Calculated properties

Within rev-vdW-DF2, the reaction step c-C5H5* → CHCHCHCHCH* over Ir(111) (remark: not checked against measurements) is found to have a reaction energy relative to isolated adsorbed species, without coadsorbate interactions of 0.11 eV.

the appearance of Cl⁺ from gaseous WH₂Cl₂ under electron impact (co-products: WH₂Cl + 2 e⁻) was studied in r2SCAN-D4//ωB97X-D3(BJ) (remark: not checked against measurements), where its 0 K thermochemical threshold energy equals 17.59 eV.

The reaction Si-C + NH3 → Si-NH2 + H-C of one molecule with one Si-C bond in amorphous Si-O-C network in which 9% of the atoms are C and none are H (model stoichiometry Si₄₂C₁₀O₆₄) (at one 2.05 Å Si–C bond selected for a low transition-state energy, attacked Si coordinated by 2 O and 2 C, leaving C by 4 Si at 100°, 101° and 113° to that bond) was studied in r2SCAN+rVV10 (remark: the glass is a bond-switching model), where its ZPVE contribution to the reactant-complex energy (w.r.t. the infinitely separated molecule and glass) equals 0.15 eV, its zero-point vibrational energy (ZPVE) correction to the saddle-point energy relative to the free molecule and the gas-free glass equals 0.05 eV and its ZPE correction to the reaction energy (from the gas-phase molecule and pristine glass) equals 0.14 eV.

Within PBE0-D3(BJ)/SMD//B3LYP-D4 with no outer waters, the aqueous equilibrium [Ga(H2O)6]³⁺ + C2H4O7P2⁴⁻ ⇌ [Ga(C2H5O7P2)(OH)(H2O)2]⁻ + 3 H2O (ligand, in any protonation state: 1-hydroxyethane-1,1-diphosphonate) (remark: the same calculation in ωB97M-V/SMD missed its lab check; the method's mean absolute error on like measurements is 8.8 log units) is found to have a log10 of the stability constant at 25 °C of 54.5.

Within transition-state theory on r2SCAN+rVV10, the reaction O-[C6H12BO2]* + MoO2Cl2 → O-MoOCl2(O[C6H12BO2])* at a full inhibitor layer of pinacolborane (bound by HBpin + H* → BC6H12O2* + H2; 2.8 per nm²) on amorphous SiO₂ with 4.1 OH/nm² (1.45 nm² supercell, gas pressure 10 Pa) (remark: not checked against measurements; an unconfirmed saddle; one patch of a glass that a learned potential made; the reference layer relaxed to a lower form; the slab has a lower form; with estimated vibrations) is found to have an activation energy for reaction out of the adsorbed state from the Arrhenius equation at 400 °C of 1.05 eV, a base-10 logarithm of the Arrhenius A factor for reaction from the adsorbed precursor state in s⁻¹ at 400 °C of 12.4, a log10 of the rate constant from the adsorbed state in s⁻¹ at 400 °C of 4.5, a common logarithm of the rate coefficient for the reverse process (per second) at 400 °C of 7.1 and a base-10 logarithm of the per-site forward rate in s⁻¹ at 400 °C, assuming no reverse reaction of -5.4.

the gas-phase reaction Si(NCO)4 + NH3 → Si(NCO)3(NH2) + HNCO was studied in transition-state theory on ωB97M-V//PBE0-D3(BJ) (remark: not checked against measurements; the barrier from the reactants' complex may be much higher), where its log10(k′/s⁻¹), with k′ the pseudo-first-order rate constant at 100 Pa co-reactant and 200 °C equals -9.2, its log10(k′/s⁻¹), with k′ the pseudo-first-order rate constant at 100 Pa co-reactant and 300 °C equals -7.3 and its log10(k′/s⁻¹), with k′ the pseudo-first-order rate constant at 100 Pa co-reactant and 400 °C equals -5.9.

The reaction O-H* + MoO2Cl2 → O-MoO2Cl* + HCl at a full inhibitor layer of tris(dimethylamino)(methyl)silane (bound by SiMe(NMe2)3 + H* → SiC5H15N2* + C2H7N; 1.8 per nm²), less one molecule per cell, on amorphous Al₂O₃ with 7.2 OH/nm² (1.11 nm² supercell, gas pressure 10 Pa) was studied in transition-state theory on r2SCAN+rVV10 (remark: not checked against measurements; one patch of a glass that a learned potential made; other bonds change too; the slab has a lower form; with estimated vibrations), where its log10 of the net rate per site in s⁻¹ at 250 °C, ignoring competing reactions equals 4.2, its log10 of the net rate per site in s⁻¹ at 400 °C, ignoring competing reactions equals 4.2 and its log10 of the net rate per site in s⁻¹ at 550 °C, ignoring competing reactions equals 4.1.

*NH₂ → *NH + *H over W(110) was studied in rev-vdW-DF2, where its TS N···H distance (bond cleavage) equals 1.23 angstrom, its magnitude of the imaginary frequency at the transition state in the rigid-slab approximation equals 886 cm^-1, its transition-state net Bader charge of the adsorbate equals -0.78 e and its zero-point vibrational energy correction to the forward reaction barrier equals -0.20 eV.

An H atom (of a hydroxyl; nearest O at 0.996 and 1.63 Å; its O has Zn at 1.95 Å (which has 4 O), In at 2.23 Å (5 O)) at interstitial H (charge -1; as a hydroxyl; nearest metals Zn at 2.4 Å, Zn at 2.5 Å, In at 2.6 Å, Zn at 2.7 Å and In at 2.9 Å) in In-Zn-O in the amorphous phase (In:Zn at. ratio 1:5) was studied in LAK on r2SCAN geometries (remark: such values missed their lab check, which had only other elements; a learned potential made the glass; it may ionize in a larger cell; metals trap two of the electrons, and in HSE06 such forms are almost never as stable as charge +1), where its ²H NMR quadrupolar coupling parameter C_Q equals 0.197 MHz and its quadrupole asymmetry parameter η equals 0.10.

A rhodium-on-hafnium substitution in monoclinic HfO₂ (P2₁/c, monoclinic) (ground-state structure at each charge state q) was studied in DD-r2SCAN (remark: the spin is unsure; not checked against measurements), where its donor level (+/0) above E_v equals 1.24 eV, its pressure coefficient of the (+1/0) transition level relative to the valence band maximum equals -1 meV/GPa and its pressure coefficient of the energy separation from the (+1/0) level up to the CBM equals 9 meV/GPa.

The vacancy-hydrogen pair (V_Si–Hᵢ) in HfSiO₄ (I4₁/amd, tetragonal) (ground-state structure at each charge state q) was studied in HSE06 (remark: not checked against measurements), where its algebraically smallest eigenvalue of P_ij, the elastic dipole tensor, in the -3 charge state with E_F at the valence-band edge (positive if the crystal expands) equals 11.4 eV, its median eigenvalue of P_ij for q = -3 and E_F = E_v (positive = lattice expansion) equals 12.5 eV and its largest eigenvalue of the defect force-dipole tensor at charge -3, with the Fermi level at the valence band edge (positive when the defect expands the lattice) equals 21.1 eV.

the Al-Sb hydrolysis step in acidic wet etching of AlSb (modeled by the Al(OH)₂(H₂O)-SbH₂ cluster) with aqueous H₃O⁺ (microsolvated by 3 additional H2O, c(etchant) = 1 mol/L, bond hydrolysis) was studied in ωB97M-V/SMD//B3LYP-D4 (remark: this method missed its lab check; in ωB97M-V/SMD it lies below a neighboring minimum, so is no barrier from that side; includes the metal's uptake of water; the metal may hold too few waters), where its Gibbs free energy of the second transition state (H transfer) relative to the separated reactants at 25 °C equals 7.6 kJ mol⁻¹.

Within B2GP-PLYP-D3(BJ)//ωB97X-D3(BJ), the gas-phase dissociative electron attachment e⁻ + HfI(NMe2)2 → HfI(NMe2) + NMe2⁻ (remark: not checked against measurements) is found to have a 0 K thermochemical threshold energy of 3.54 eV.

Within dielectric-dependent range-separated hybrid r2SCAN, W on Se's site in free-standing monolayer WSSe (Janus 2H) (remark: such values missed their lab check) is found to have an acceptor level (0/−) above E_v of 2.16 eV, an acceptor level (0/−) below E_c of 0.61 eV and an ε(0/-1) − E_vac of -3.96 eV.

A Zn atom (neighbours O at 1.85, 1.88 and 1.93 Å; nearest metal Ga at 2.78 Å; 2.17 Å from the defect) at an O vacancy (charge +1; the missing O was bonded to 1 In and 2 Zn; nearest metals In at 2.0 Å, Zn at 2.1 Å, Zn at 2.2 Å, In at 3.3 Å and Ga at 3.5 Å) in amorphous indium gallium zinc oxide with an atomic ratio of In:Ga:Zn = 3:1:2 was studied in r2SCAN (remark: not checked against measurements; a learned potential made the glass; the isotropic part lacks core polarization; this form is never the stable one in HSE06), where its ⁶⁷Zn isotropic hyperfine parameter A_iso equals 12.2 MHz, its smallest-magnitude principal value of the ⁶⁷Zn hyperfine tensor equals 8.0 MHz, its intermediate-magnitude principal value of the ⁶⁷Zn hyperfine tensor equals 10.2 MHz and its principal value of A(⁶⁷Zn) with the largest magnitude equals 18.4 MHz.

Within ωB97M-V/C-PCM//B3LYP-D4, the aqueous reaction H2O + GeCl(OH)3 → HCl + Ge(OH)4 (undissociated molecules at 1 mol/L in pure water, no explicit solvent) (remark: checked against only a few measurements) is found to have a Δ_rG(25 °C) of 21.9 kJ mol⁻¹.